crystal & space group & case & functional & remark & result & expt. \\
\hline
tetragonal ordered Zr$_{0.2}$Ti$_{0.8}$N & I4/m & (001) in-plane biaxial strain of +2% & r²SCAN & - & out-of-plane strain ε$_⊥$ for the (001) orientation -0.887 % & - \\
BiSbSe$_3$ & - & two-dimensional crystal, in-plane ε$_{xx}$ = ε$_{yy}$ = +1.2% & LDA & - & calculated lowest direct bandgap 1.050 eV & - \\
ordered GaSe$_{0.5}$S$_{0.5}$ & - & two-dimensional crystal, uniaxially strained by +2% along a shortest lattice vector & PW91 & doubtful & VBM depth below vacuum 5.91 eV & - \\
orthorhombic ordered Ge$_{0.5}$Sn$_{0.5}$O$_2$ & Cmmm & - & HSEsol & - & calculated lowest direct bandgap 2.700 eV & - \\
Rb4Au7Sn2 & R-3m & +1.5% uniaxial strain along [0001] & r2SCAN+D3(BJ) & - & average DOS within approximately ±0.4 eV of the Fermi level 0.241 states/eV per atom & - \\
trigonal ordered Sn$_{0.25}$Si$_{0.75}$ & P3m1 & P = 6 GPa & GFN1-xTB (tight binding) & - & average volume per atom 22.6 Å^3/atom & - \\
orthorhombic SnPb$_2$SeTe$_2$ & Imm2 & (010) in-plane biaxial strain of +0.8% & WC & - & calculated lowest direct bandgap 0.271 eV & - \\
cubic TiSrO$_3$ & - & - & MACE-MPA-0+D3(BJ) (machine-learned potential) & - & ΔE$_f$ -3.39 eV per atom & formation enthalpy -1680.7 kJ/mol, or -3.4839 eV/atom (298 K) \\